Simulation summary

1. Ti migration along the Σ5 (310)[001] symmetric tilt grain boundary in fcc Rh: RPBE (remark: the same calculation in r2SCAN missed its lab check) relative energy of substitutional Ti, referenced to the most stable Ti state there 0.00 eV, energy of interstitial or interstitialcy Ti above the most favourable Ti configuration there 0.99 eV
2. Ti diffusion along the Σ11 [1-10] symmetric tilt boundary with a (113) boundary plane in fcc Ir: RPBE (remark: the same calculation in r2SCAN missed its lab check) relative energy of substitutional Ti, referenced to the most stable Ti state there 0.00 eV, relative energy of the substitutional Ti–vacancy pair on Ir sites, referenced to the most stable Ti state there 1.19 eV